## HfZrTi2O8 (C2/m)
LAK results
hole mass (harmonic mean over directions): 1.977 m_e